First-principles data

formula & case & theory & remark & ε(+1/0) − E$_{VBM}$, GaN [eV] \\
\hline
N on O's site near the interface of SiO2 on the polar faces of GaN & 2.3 Å into the amorphous SiO2 from interface 1, the Ga face, (0001), of GaN against SiO2, at a site bonded to 2 Si & TASK & one site in one model; one charge is only metastable; the same calculation in HSE06 missed its lab check & -0.16 \\